Calculated properties

| formula | symmetry | case | functional | remark | result |
|---|---|---|---|---|---|
| one Al atom on free-standing monolayer 1H-MoS2 with two S vacancies, one in each face and as close as they can be, at 2% biaxial tension | - | - | r²SCAN+rVV10 | this method missed its lab check | E_bind at the most favourable binding site, free-atom reference, positive when bound 2.96 eV; transition-state energy for penetration relative to the free atom -1.12 eV; energy change on moving one Al atom from the bulk to its most stable site 0.77 eV; energy relative to bulk Al at the transition state for passing through 2.61 eV; energy at the most stable site relative to an adatom on the pristine sheet -1.07 eV; transition-state energy for passing through the sheet, relative to an adatom on the pristine sheet 0.77 eV |
| one gallium atom on a suspended hexagonal BN single layer with a four-atom nanopore centred on a missing N site, its three neighbours also missing | - | - | r²SCAN+rVV10 | this method missed its lab check | E_bind at the most favourable binding site, free-atom reference, positive when bound 6.79 eV; energy change on moving one Ga atom from the bulk to its most stable site -3.75 eV; energy at the most stable site relative to an adatom on the pristine sheet -6.46 eV |
| single Ni atom on freestanding pristine monolayer MoS2 in the 1H phase | - | - | rev-vdW-DF2 on r²SCAN+rVV10 geometries | the same calculation in r2SCAN+rVV10 missed its lab check | E_bind at the most favourable binding site, free-atom reference, positive when bound 3.42 eV; transition-state energy for penetration relative to the free atom 0.13 eV |
| K single atom on free-standing 1H-phase MoS2 monolayer with one Nb dopant occupying one Mo site | - | - | r²SCAN+rVV10 | this method missed its lab check | E_bind at the most favourable binding site, free-atom reference, positive when bound 3.78 eV; transition-state energy for penetration relative to the free atom 8.19 eV; energy change on moving one K atom from the bulk to its most stable site -2.86 eV; energy relative to bulk K at the transition state for passing through 9.11 eV; energy at the most stable site relative to an adatom on the pristine sheet -1.85 eV; transition-state energy for passing through the sheet, relative to an adatom on the pristine sheet 10.12 eV |
| one Cd adatom on freestanding monolayer h-BN with a ring vacancy of six atoms whose 6 edge atoms each bear one H | - | - | r²SCAN+rVV10 | this method missed its lab check | E_bind at the most favourable binding site, free-atom reference, positive when bound 0.19 eV; transition-state energy for penetration relative to the free atom 1.68 eV; energy change on moving one Cd atom from the bulk to its most stable site 1.13 eV; energy relative to bulk Cd at the transition state for passing through 3.01 eV; energy at the most stable site relative to an adatom on the pristine sheet -0.02 eV; transition-state energy for passing through the sheet, relative to an adatom on the pristine sheet 1.85 eV |
| one Ca atom on free-standing monolayer 1H-TaS2 with one Ta vacancy | - | - | RPBE on rev-vdW-DF2 geometries | the same calculation in r2SCAN+rVV10 missed its lab check | E_bind at the most favourable binding site, free-atom reference, positive when bound 5.25 eV; transition-state energy for penetration relative to the free atom -4.37 eV; energy at the most stable site relative to an adatom on the pristine sheet -1.08 eV; transition-state energy for passing through the sheet, relative to an adatom on the pristine sheet -0.19 eV |
| Mo single atom + 2 V_S2 (adjacent columns) in free-standing 1H-MoS2 monolayer | - | - | rev-vdW-DF2 on r²SCAN+rVV10 geometries | the same calculation in r2SCAN+rVV10 missed its lab check | E_bind at the most favourable binding site, free-atom reference, positive when bound 5.58 eV; energy at the most stable site relative to an adatom on the pristine sheet -3.88 eV |
| one Ru atom on suspended single-layer 1H-MoS2 with two vertically aligned S vacancies, one per face | - | - | rev-vdW-DF2 on r²SCAN+rVV10 geometries | the same calculation in r2SCAN+rVV10 missed its lab check | E_bind at the most favourable binding site, free-atom reference, positive when bound 4.88 eV; transition-state energy for penetration relative to the free atom -2.44 eV; energy at the most stable site relative to an adatom on the pristine sheet -1.69 eV; transition-state energy for passing through the sheet, relative to an adatom on the pristine sheet 0.75 eV |
| one Na atom adsorbed on free-standing monolayer graphene with a pentagon-heptagon grain boundary of tilt angle 21.8° | - | - | HSE06+rVV10 on r²SCAN+rVV10 geometries | the same calculation in r2SCAN+rVV10 missed its lab check | E_bind at the most favourable binding site, free-atom reference, positive when bound 1.34 eV; transition-state energy for penetration relative to the free atom 9.12 eV; energy at the most stable site relative to an adatom on the pristine sheet -0.55 eV; transition-state energy for passing through the sheet, relative to an adatom on the pristine sheet 9.92 eV |
| one Co atom on free-standing pristine monolayer GaSe | - | - | HSE06+rVV10 on r²SCAN+rVV10 geometries | the same calculation in r2SCAN+rVV10 missed its lab check | E_bind at the most favourable binding site, free-atom reference, positive when bound 2.57 eV; transition-state energy for penetration relative to the free atom -0.97 eV |
| one B atom on free-standing monolayer h-BN with a single B vacancy | - | - | rev-vdW-DF2 on r²SCAN+rVV10 geometries | barely checked against measurements | BE at the most stable site (vs. gas-phase atom, positive if bound) 16.22 eV; energy relative to an adatom on the pristine sheet (at its deepest site) -15.56 eV |
| one Nb atom on suspended single-layer 1H-MoSe2 containing one Mo vacancy | - | - | HSE06+rVV10 on r²SCAN+rVV10 geometries | the same calculation in r2SCAN+rVV10 missed its lab check | E_bind at the most favourable binding site, free-atom reference, positive when bound 13.92 eV; energy at the most stable site relative to an adatom on the pristine sheet -11.66 eV |
| Na single atom + V_Se(top) in free-standing 1T-PtSe2 monolayer | - | - | HSE06+rVV10 on r²SCAN+rVV10 geometries | the same calculation in r2SCAN+rVV10 missed its lab check | E_bind at the most favourable binding site, free-atom reference, positive when bound 2.59 eV; transition-state energy for penetration relative to the free atom 0.23 eV; energy at the most stable site relative to an adatom on the pristine sheet -0.98 eV; transition-state energy for passing through the sheet, relative to an adatom on the pristine sheet 1.84 eV |
| one K atom on free-standing monolayer 1H-WSe2 with two neighbouring empty Se columns | - | - | RPBE on r²SCAN+rVV10 geometries | the same calculation in r2SCAN+rVV10 missed its lab check | E_bind at the most favourable binding site, free-atom reference, positive when bound 1.96 eV; transition-state energy for penetration relative to the free atom 0.86 eV; energy at the most stable site relative to an adatom on the pristine sheet -1.50 eV; transition-state energy for passing through the sheet, relative to an adatom on the pristine sheet 1.33 eV |
| V adatom on freestanding N-doped divacancy graphene with 4 N atoms substituted at the vacancy edge | - | - | r²SCAN+rVV10 | this method missed its lab check | E_bind at the most favourable binding site, free-atom reference, positive when bound 7.94 eV; transition-state energy for penetration relative to the free atom -7.82 eV; energy change on moving one V atom from the bulk to its most stable site -3.03 eV; energy relative to bulk V at the transition state for passing through -2.91 eV; energy at the most stable site relative to an adatom on the pristine sheet -6.86 eV; transition-state energy for passing through the sheet, relative to an adatom on the pristine sheet -6.74 eV |
| cubic Ir | Fm-3m | N-O pair, with N interstitial and O substituting off-center for Ir,, 108-site supercell | DFT-r2SCAN | not checked against measurements; may include binding to the vacancy beside O; the interaction reaches far, so further shells and periodic images may matter | binding energy (most stable structure identified, positive for attraction and negative for repulsion) 0.812 eV |